Calculated properties

compound; space group; functional; remark; most imaginary phonon frequency [cm-1]; highest phonon frequency [cm-1]; highest longitudinal phonon frequency at gamma [cm-1]
KPO3; Pnma; DFT (r2SCAN); has imaginary modes; -52; 1319; 1319